Computed values

Pb₅Ti₅O₁₄ (P1, No. 1) | r2SCAN+U+rVV10 | atomic volume: 13 Å³/atom
ordered CuIn₀.₅Al₀.₅Te₂ (I4̄, No. 82), vanadium at the Cu position | the study of a defect (r2SCAN+rVV10, against HSE06's band edges) | E_f(defect) at E_F = (E_V + E_C)/2 for the most favorable chemical potentials: 1.61 eV
lead polonide (PbPo) (Fm3̄m, No. 225), (3 1 1) slab | r2SCAN+rVV10 | surface energy per unit area: 0.4 J/m²
ThFe₂Ge₂ (I4/mmm, No. 139), treated as non-magnetic | r2SCAN | D_calc: 9.83 g/cm3 | atomization energy per atom: 4.90 eV per atom | Fermi-level density of states: 0.671 per eV per atom